Calculated properties

1. CoF* -> Co* + F* on Co/Si-terminated CoSi₂ (110): optB88-vdW//rev-vdW-DF2 (remark: this method puts whole depositions too far uphill) reaction energy E_rxn, non-interacting separate adsorbates -2.30 eV
2. SiHOC(CH₃)(CHC(CH₃)(O))* → acac* + SiH* on Ir(100), acac: acetylacetonate: optB88-vdW//rev-vdW-DF2 (remark: not checked against measurements) reaction energy E_rxn, non-interacting separate adsorbates -0.45 eV
3. SiH2Cl adsorbed on Co/Si-terminated CoSi(100) precovered with 1.3 iPr-amd per nm², 1.56 nm² cell, iPr-amd: N,N'-diisopropylacetamidinate: r2SCAN+rVV10//rev-vdW-DF2 (remark: the same calculation in rev-vdW-DF2 missed its lab check on clean surfaces; the slab's lower magnetic state isn't used; the clean surface's cell may differ in width) adsorption energy difference from the bare surface (positive if weaker) -0.20 eV
4. zincblende SiGe, Sn-on-Ge substitution neighboring the Si vacancy, an ordered alloy, charge +1, spin 1/2, about Cs symmetry, nucleus: Si with 3 Ge at 2.39 to 2.44 Å and 1 Sn at 2.71 Å, 4.37 Å from the atom with the most spin, mean of 2 alike: DD-PBE0 on HSE06 geometries (remark: sensitive to the k-mesh) atomic spin population (Voronoi partitioning) 0.012 electrons
5. amorphous phase of In-Ga-Zn-O with 2:1:2 cation stoichiometry, O atom (bonded to 2 In and 2 Zn; 3.34 Å from the defect) at interstitial H (charge +1; as a hydroxyl; nearest metals Zn at 2.4 Å, In at 2.7 Å, In at 2.7 Å, In at 2.8 Å and Zn at 2.9 Å): LAK on r2SCAN geometries (remark: such values missed their lab check; a learned potential made the glass) nuclear quadrupole coupling constant C_Q of ¹⁷O 2.16 MHz
6. luzonite-type Ga₃AlAs₄, interstitial O atom, atomically ordered alloy: r2SCAN with HSE06 band edges (remark: a lower state may be missing) maximum stable charge state, q_max 0.00 e, lowest stable charge state -2 e
7. aqueous cleavage of the Si-O bond of SiF3-OAl(OH)3⁻ (a cluster model of a silicate of Al) by F⁻, associative attack at 1 molar etchant, with 3 more water molecules included explicitly: ωB97M-V/SMD//B3LYP-D4 (remark: this method missed its lab check; continuum solvation is poor at so high a charge; the metal has fewer neighbors than in many solids, so may react far more easily than its film; the metal may hold too few waters; forms with a further bridge, which can be much lower, were left out) Gibbs energy of activation at 25 °C taken as the largest increase from the reactants or any preceding minimum 48.3 kJ/mol, log10 of the reaction rate per bond in 1/s from the Eyring equation at 25 °C with 1 M etchant 4.3
8. monoclinic ZrO2 (space group P21/c), C on O's site next to Cl on O's site, in its lowest form at each charge: HSE06 hybrid DFT (remark: its two charges lie on unlike sites or axes; not checked against measurements) defect level E(+3/-1) − E_v, hydrostatic strain with ΔV/V₀ = -1.5% 2.946 eV, defect level E(+3/-1) − E_v, hydrostatic strain with ΔV/V₀ = +1.5% 2.860 eV, (+3/-1) charge transition level above the VBM at -2% biaxial strain in the (001) plane 3.005 eV, (+3/-1) charge transition level above the VBM at +2% biaxial strain in the (001) plane 2.831 eV, thermodynamic transition level ε(+3/-1) relative to the valence band maximum, uniaxial stress along [100] giving -1% strain 2.945 eV, thermodynamic transition level ε(+3/-1) relative to the valence band maximum, uniaxial stress along [100] giving +1% strain 2.837 eV
9. α-quartz SiO2(0001) with 9.7 F per nm², after adsorbing 5.6 HF per nm², removal of one surface atom as SiF4(g), 1.44 nm² cell: rev-vdW-DF2//r2SCAN+rVV10 (remark: not checked against measurements; a rebuilt layer, which a real surface needn't reach; an upper bound) ΔE_rem (minimum over sites found, any ligands supplied by the surface) 0.60 eV
10. AlH(CH₃)₂F* + RuF₄* → Ru(CH₃)F₄* + AlH(CH₃)F* on RuAl(110) (Al/Ru termination): r2SCAN+rVV10//rev-vdW-DF2 (remark: this method puts whole depositions too far uphill; the energy of spin polarization is rev-vdW-DF2's; the slab's lower magnetic state isn't used) reaction energy E_rxn, non-interacting separate adsorbates -0.47 eV
11. amorphous phase of In-Ga-Zn-O with 2:1:3 cation stoichiometry, O atom (neighbours Zn at 1.94 Å (which has 4 O), In at 2.10 Å (6 O), In at 2.13 Å (6 O), In at 2.32 Å (6 O)), quenched structure 1, no defects, broadening of 1 eV, energy axis shifted so the ZnO peak matches experiment: LAK with a full core hole on r2SCAN geometries (remark: such values missed their lab check; a learned potential made the glass) E_onset (O K-edge, σ = 0.25 Mb) 531.98 eV, E_centroid (O K-edge XAS, 528–548 eV) 538.47 eV, O K-edge XAS peak position (1st of 3 peaks) 533.5 eV, O K-edge XAS peak position (peak 2 of 3) 539.2 eV, O K-edge XANES peak position (peak 3 of 3) 544.8 eV
12. the aqueous equilibrium [Sc(C2H7O7P2)(H2O)6]²⁺ ⇌ [Sc(C2H6O7P2)(H2O)5]⁺ + H2O + H⁺, ligand, in any protonation state: 1-hydroxyethane-1,1-diphosphonate: ωB97M-V/C-PCM//B3LYP-D4 with no outer waters and a literature proton hydration energy (remark: the same calculation in ωB97M-V/SMD missed its lab check) dissociation constant (pKa, 25 °C) -6.0
13. Rh impurity at the bcc-Mo Σ19(116)[1-10] STGB, solute concentration at the boundary of 1 atom/0.61 nm²: DFT (PBEsol) (remark: the same calculation in r2SCAN missed its lab check) impurity segregation energy from substitutional solution in bulk molybdenum, energetically most favourable site (negative if bound) -1.57 eV
14. amorphous Ga-Zn oxide (Ga:Zn = 1:2), O atom (neighbours Ga at 1.88 Å (which has 4 O), Zn at 1.98 Å (4 O), Zn at 2.00 Å (4 O), Zn at 2.04 Å (4 O)), defect-free, quenched sample 6: r2SCAN ΔSCF (remark: not checked against measurements; a learned potential made the glass) core-electron binding energy shift ΔCEBE of O 1s from the O mean in the defect-free film 0.85 eV
15. gaseous CH2FO, name: fluoromethoxy radical: binary-encounter-Bethe (BEB) theory on G0W0 levels//ωB97X-D3(BJ) (remark: not checked against measurements) total electron-impact ionization cross section at 200 eV 4.54 Å², total electron-impact ionization cross section at 500 eV 2.90 Å², total electron-impact ionization cross section at 1000 eV 1.82 Å²
16. cubic WN (space group Pm-3m), O bound to the W vacancy, O with 3 W in its first shell, host N relaxed away from lattice positions, W vacancy formation included, H₂O dissociating into dissolved O and free H₂, elemental W reference: r2SCAN+rVV10 on rescaled r2SCAN geometries (remark: not checked against measurements) solution energy E_sol excluding zero-point energy 2.12 eV, zero-point-corrected dissolution energy (zero-point term from r²SCAN) 1.90 eV
17. hexagonal BN, C-on-N substitution neighboring the N vacancy, at the measured lattice, charge +1, spin 1/2, about Cs symmetry, nucleus: N with 3 B at 1.41 to 1.49 Å, 2.5 Å from the atom with the most spin: HSE06 hybrid DFT p-orbital spin population in the atom's PAW sphere 0.040 electrons
18. pristine AlN (10-10) facet, surface Al atom (bonded to 3 N, and to F of the adsorbate; level with the adsorbate-free surface's top heavy atom; one of 2 alike) beside reacted XeF2 (split into Xe (on Al) and 2 × F (on Al)), adsorbed at an areal density of 1.08/nm²: HSE06 ΔSCF on r2SCAN+rVV10 geometries (remark: its lab check passed, but had no case like this; its calibration, in a metal, may not carry over; other products may be lower; less sure, as electrons probably drifted into a level that the hole pulls down) E_B(Al 2p3/2) (adsorbate-free surface E_vac = 0, calibrated to one experimental line) 78.07 eV
19. the aqueous cleavage of the Si-C bond of Si(OH)3-CH3 (a cluster model of a low-k organosilicate) by water, 6 further explicit waters, in pure water, dissociative path: ωB97M-V/SMD//B3LYP-D4 (remark: this method missed its lab check; the change with temperature is unreliable) Gibbs energy of activation at 80 °C taken as the largest increase from the reactants or any preceding minimum 208.3 kJ/mol, per-bond log10 TST rate (rate in s⁻¹) in water alone at T = 80 °C -17.9, Gibbs energy of activation at 160 °C taken as the largest increase from the reactants or any preceding minimum 223.8 kJ/mol, per-bond log10 TST rate (rate in s⁻¹) in water alone at T = 160 °C -14.0
20. HfBr₄* → HfBr₃* + Br* on Hf/N-terminated HfN(100): harmonic transition-state theory on optB88-vdW//rev-vdW-DF2 (remark: the same calculation in rev-vdW-DF2 missed its lab check on barriers) base-10 logarithm of the forward reaction rate constant in s⁻¹ at 200 °C 3.0, base-10 logarithm of the forward reaction rate constant in s⁻¹ at 300 °C 4.7, base-10 logarithm of the forward reaction rate constant in s⁻¹ at 400 °C 5.9, log₁₀(k_−1/s⁻¹), reverse step, per site with θ = 1 for each reacting adsorbate, T = 300 °C 9.3, log₁₀ of the surface reaction probability per collision from the gas phase at 300 °C 0.0
21. Ti(N(CH3)2)4 adsorbed on Si-terminated C54-TiSi2(111) precovered with 7.7 CH3 per nm², surface cell area 1.82 nm²: RPBE//rev-vdW-DF2 (remark: the same calculation in rev-vdW-DF2 missed its lab check on clean surfaces; the surface itself rearranges) adsorbate binding energy (negative = attractive) 0.43 eV
22. H-transfer step from adsorbed C₂H₅ to the Rh(100) surface, C₂H₅* → C₂H₄* + H*: RPBE//rev-vdW-DF2 (remark: not checked against measurements) reaction energy E_rxn, non-interacting separate adsorbates -0.30 eV
23. InF₃(01-12) facet, ligand transfer F* + BCl3 → Cl* + BFCl2, which hands Cl to a top In atom (originally bonded to 6 F; already with 2 Cl in place of as many F), 1.17 nm² surface cell: HSE06-D3(BJ)//r2SCAN+rVV10 (remark: not checked against measurements; other bonds change too; the product has a lower form) E_rxn, isolated reactants to isolated products -0.05 eV, ΔE_des of the gaseous product 1.17 eV
24. gaseous Fe(CO)3(NMe3), name: tricarbonyl(trimethylamine)iron: binary-encounter-Bethe (BEB) theory on G0W0 levels//ωB97X-D3(BJ) (remark: not checked against measurements) total electron-impact ionization cross section at 8 eV 0.268 Å², total electron-impact ionization cross section at 10 eV 0.976 Å², total electron-impact ionization cross section at 12 eV 1.70 Å², total electron-impact ionization cross section at 15 eV 3.03 Å², total electron-impact ionization cross section at 20 eV 7.77 Å², total electron-impact ionization cross section at 30 eV 15.4 Å²
25. amorphous In-Ga-Zn oxide (In:Ga:Zn = 4:1:1), O atom (bonded to 4 In; 2.88 Å from the defect) at an O vacancy (charge +2; the missing O was bonded to 4 In; nearest metals In at 2.0 Å, In at 2.6 Å, In at 2.6 Å, In at 2.7 Å and In at 3.6 Å): r2SCAN meta-GGA (remark: not checked against measurements; a learned potential made the glass; includes a lasting rearrangement of the glass; without the cell's charged background, about 0.2 eV higher per unit of positive charge; with the core hole its sign may differ) initial-state contribution to the O 1s binding energy shift from the average over O atoms in the defect-free film 0.48 eV, initial-state chemical shift of the O 1s XPS binding energy from the same atom's defect-free value 0.27 eV
26. 6L WS₂ (AbA BcB AbA BcB CaC BcB), stacking written from the bottom layer up, anion sites capitalized: HSE06 on r2SCAN+rVV10 geometries (remark: not checked against measurements) computed energy band gap 1.65 eV
27. gaseous Si(OMe)2(OtBu), name: (tert-butoxo)dimethoxosilicon: G0W0@ωB97X-D3(BJ)//ωB97X-D3(BJ) (remark: not checked against measurements) electron binding energy of occupied level 1, numbered downward from the highest with degenerate levels taken together 7.7 eV, electron binding energy of occupied level 2, numbered downward from the highest with degenerate levels taken together 10.6 eV, electron binding energy of occupied level 3, numbered downward from the highest with degenerate levels taken together 10.9 eV, electron binding energy of occupied level 4, numbered downward from the highest with degenerate levels taken together 11.1 eV, electron binding energy of occupied level 5, numbered downward from the highest with degenerate levels taken together 11.6 eV, electron binding energy of occupied level 6, numbered downward from the highest with degenerate levels taken together 11.9 eV
28. zinc-blende GaAs (space group F-43m), Si on Ga's site next to a vacancy of As, in its lowest form at each charge: HSE06 hybrid DFT Ω_rel at q = 0 -17.2 Å³, lowest (most negative or least positive) strain derivative of the formation energy among defect orientations, (001) biaxial tension, q = 0 44 meV/%, largest (most positive or least negative) strain derivative of the formation energy among defect orientations, (001) biaxial tension, q = 0 179 meV/%, lowest slope of formation energy vs. tensile strain among defect orientations, uniaxial stress along [110], charge 0 -5 meV/%, dE_f/dε for uniaxial stress ∥ [110] (ε > 0 in tension, q = 0, max. over orientations) 163 meV/%
29. hydroxylated monoclinic HfO₂ (001) with a bridging OH density of 7.6 nm⁻², reaction O-AlMe(OiPr)* + H2O → O-Al(OH)(OiPr)* + CH4 (co-reactant's ligand exchange; following O-H* + AlMe2(OiPr) → O-AlMe(OiPr)* + CH4; the grafted Al is bonded to two O and one OH of the surface), 1.06 nm² supercell: HSE06-D3(BJ)//r2SCAN+rVV10 (remark: not checked against measurements) adsorption energy E_ads of the reactant (negative = exothermic) -1.02 eV, E(separated products) − E(separated reactants) -1.47 eV, pre-desorption reaction energy E_rxn (vs. separated reactants) -1.79 eV, volatile by-product desorption energy 0.32 eV
30. Ti-O bond-breaking step in the wet etch of TiF₃-OSi(OH)₃ (cluster model of Ti silicate) by aqueous HF with H₃O⁺, 3 extra explicit H2O, [preassociated etchant] = 1 M, via initial coordination of the entering group to the metal: PBE0-D3(BJ)/SMD//B3LYP-D4 (remark: this method missed its lab check; includes the metal's uptake of water; the metal may hold too few waters; forms with a further bridge, which can be much lower, were left out) reactant-complex free energy at 25 °C, referenced to the free reactants -1.9 kJ/mol, activation free energy ΔG‡ from the isolated reactants to TS1 at 25 °C (H transfer with formation of the Ti-F bond) 16.4 kJ/mol, free-energy difference at 25 °C (first intermediate, with the bond intact and a non-water entering group attached to the metal, minus separated reactants) -19.0 kJ/mol, relative free energy of the second transition structure (H transfer) at 25 °C, with the sum of the isolated reactants set to zero -12.9 kJ/mol, Gibbs energy of the 2nd intermediate with respect to the infinitely separated reactants at 25 °C (bond retained, new group other than water coordinated to the metal) -19.0 kJ/mol, Gibbs free energy of TS3 (Ti-O bond cleavage) relative to the separated reactants at 25 °C 8.9 kJ/mol
31. cubic Ge (space group Fd-3m), Ag substituting for Ge at the 30° Shockley partial, Burgers vector 1/6⟨112⟩, line along ⟨110⟩, glide plane (111), core structure: glide set, with its core atoms paired along the line, one defect per 16.1 Å of line: r2SCAN meta-GGA (remark: not checked against measurements) Fermi level above the bulk VBM at which the defect in the bulk changes between charge states +1 and 0 0.04 eV, Fermi level above the bulk VBM at which the defect in the bulk changes between charge states 0 and -1 0.13 eV
32. (2×1) Si(100) with one hydrogen atom chemisorbed on each atom of the surface dimers, etch step (*Si)2(*SiH)SnH + H(g) → (*Si)(*SiH)SnH2 + *Si• (H• breaking the Sn-Si back bond, from the Sn side; Sn in place of the reacting Si atom), 1.18 nm² surface cell: rev-vdW-DF2//r2SCAN+rVV10 (remark: not checked against measurements) reaction energy ΔE_r (product relative to isolated reactants) -0.95 eV